First-principles data

formula & symmetry & functional & net spin moment [μB per atom] \\
\hline
Ce2IrGe & P21/m & BEEF-vdW & 0.2 \\